Calculated properties

Formula	Space group	Case	Theory	Remark	Result
C15b MgCu$_4$Sn	-	neutral tin vacancy (VSn), 24-atom cell	AM05	-	density of states within about 0.4 eV of the Fermi level 0.324 states/eV per atom
Pt$_5$NiGe$_3$Si	Amm2	-	DFT-PBE	-	density of states within about 0.4 eV of the Fermi level 0.405 states/eV per atom
ZrNbCN	R3m	B substituting for C, 14.3% B	DFT-PBEsol	-	density of states within about 0.4 eV of the Fermi level 0.320 states/eV per atom
YRu$_3$B$_2$	P6/mmm	neutral ruthenium vacancy (VRu), 36-atom cell	DFT-PBE	-	density of states within about 0.4 eV of the Fermi level 0.639 states/eV per atom
Ti$_2$PBr	P$\bar{6}$m2	-	DFT-PBEsol	doubtful: the average over energy may be far from the value at the Fermi level itself, and can even change the other way	density of states within about 0.4 eV of the Fermi level 0.431 states/eV per atom
Ti2SiGe	Pm	neutral Si vacancy (site 4 of 4), 32-atom cell	DFT-r2SCAN	-	density of states within about 0.4 eV of the Fermi level 0.587 states/eV per atom
Ni$_4$AuCuSn$_2$	R$\bar{3}$m	cobalt-on-nickel substitution (CoNi) (next to 3 Au, 1 Cu, 6 Ni and 4 Sn), 25% Co	DFT-r2SCAN	-	density of states within about 0.4 eV of the Fermi level 0.703 states/eV per atom
ordered Ta$_{0.8}$Nb$_{0.2}$C	R$\bar{3}$m	neutral niobium vacancy (VNb), 40-atom cell	DFT-PBEsol	-	density of states within about 0.4 eV of the Fermi level 0.298 states/eV per atom
TaPb$_2$SiGe$_4$	P$\bar{4}$2m	-	DFT-PBEsol	doubtful	density of states within about 0.4 eV of the Fermi level 0.467 states/eV per atom
In$_2$Ga$_2$P$_3$Bi	Cm	tin-on-indium substitution (SnIn) (next to 4 P), 12.5% Sn	DFT-r2SCAN	-	density of states within about 0.4 eV of the Fermi level 0.140 states/eV per atom
Nb$_6$BiSb	Pm$\bar{3}$	cadmium-on-antimony substitution (CdSb), 1 in 4	DFT-PBEsol	doubtful	density of states within about 0.4 eV of the Fermi level 0.754 states/eV per atom
Ti4BNS2	P-3m1	-	DFT-PBEsol	-	density of states within about 0.4 eV of the Fermi level 0.298 states/eV per atom
TiNbRu$_4$Al$_2$	R$\bar{3}$m	neutral ruthenium antisite on the titanium site (RuTi), 32-atom cell	r2SCAN+D3(BJ)	doubtful	density of states within about 0.4 eV of the Fermi level 0.449 states/eV per atom
Bi7Sb	Pm	middle pair	DFT (LDA)	doubtful	density of states within about 0.4 eV of the Fermi level 0.177 states/eV per atom
NbSnS$_2$	P6$_3$/mmc	oxygen-on-sulfur substitution (OS), 25% O	DFT-PBEsol	-	density of states within about 0.4 eV of the Fermi level 0.297 states/eV per atom
La$_3$Y	P6$_3$/mmc	-	WC	-	density of states within about 0.4 eV of the Fermi level 1.734 states/eV per atom
Si$_2$CGe	Pmm2	nitrogen-on-carbon substitution (NC), 1 in 8	vdW-DF-cx	-	density of states within about 0.4 eV of the Fermi level 0.212 states/eV per atom
B8 AlP	-	carbon-on-phosphorus substitution (CP), under -0.5% of biaxial strain in the (0001) plane, 1 in 36	DFT-r2SCAN	doubtful	density of states within about 0.4 eV of the Fermi level 0.158 states/eV per atom
HgBa$_2$CoO$_4$	P4/mmm	-	WC	-	density of states within about 0.4 eV of the Fermi level 0.361 states/eV per atom; spin polarisation near the Fermi level -52.31 %; largest spin moment on one atom 1.649 μB
TiNbC$_2$	R$\bar{3}$m	neutral carbon vacancy (VC), 28-atom cell	DFT-PBE	-	density of states within about 0.4 eV of the Fermi level 0.289 states/eV per atom
gamma-TiAl	P4/mmm	silicon-on-aluminum substitution (SiAl), 1 in 16	DFT-PBEsol	-	density of states within about 0.4 eV of the Fermi level 0.840 states/eV per atom
Si$_3$CGe$_2$	P3m1	neutral carbon vacancy (VC), 24-atom cell	DFT-PBEsol	-	density of states within about 0.4 eV of the Fermi level 0.207 states/eV per atom
Ru$_3$RhAl$_4$	Im$\bar{3}$m	neutral aluminum antisite on the rhodium site (AlRh), 32-atom cell	WC	doubtful	density of states within about 0.4 eV of the Fermi level 0.634 states/eV per atom
W$_2$NbCrN$_4$	P3m1	sulfur-on-nitrogen substitution (SN) (site 6 of 8), 12.5% S	rev-vdW-DF2	-	density of states within about 0.4 eV of the Fermi level 0.532 states/eV per atom
AlBNP	Pmm2	carbon-on-nitrogen substitution (CN), 25% C	DFT-PBEsol	-	density of states within about 0.4 eV of the Fermi level 0.137 states/eV per atom
MgSi	P$\bar{1}$	lead-on-magnesium substitution (PbMg) (site 2 of 3), 1 in 18	DFT-PBEsol	-	density of states within about 0.4 eV of the Fermi level 0.302 states/eV per atom
In2Ga4AsSb5	Pm	-	DFT-PBE	-	density of states within about 0.4 eV of the Fermi level 0.072 states/eV per atom
A15 Nb$_3$Ga	-	-	DFT-r2SCAN	-	density of states within about 0.4 eV of the Fermi level 1.211 states/eV per atom
TiSnSe$_2$Te$_2$	Pm	neutral tin antisite on the titanium site (SnTi), 24-atom cell	r2SCAN+D3(BJ)	-	density of states within about 0.4 eV of the Fermi level 0.338 states/eV per atom
Ta$_3$Nb$_2$WC$_6$	P$\bar{6}$2m	-	DFT (LDA)	-	density of states within about 0.4 eV of the Fermi level 0.680 states/eV per atom; energy of mixing from TaNbC2 and TaWC2 in the P-6m2 structure 12.68 meV/atom
Hf2Zr4CN5	P3m1	-	DFT-PBE	-	density of states within about 0.4 eV of the Fermi level 0.277 states/eV per atom
Ge7Si	R3	As substituting for Si, 1 in 4	GFN1-xTB (tight binding)	-	density of states within about 0.4 eV of the Fermi level 0.245 states/eV per atom